{"formula": "bare CoSi2(111), ending in a Si-Co-Si trilayer", "case": "surface Co atom (bonded to 7 Si, and to Ni of the adsorbate; 0.5 Å below the adsorbate-free surface's top heavy atom) beside intact adsorbed NiCp2, coverage 0.91 per nm²", "xc": "r2SCAN+rVV10", "remark": "partly dissociated, with a bond stretched by over 18%", "smallest bonded Co–Si distance [Å]": 2.26, "longest Co–Si bond length [Å]": 2.36, "Co–Ni(ads) bond length [Å]": 2.77}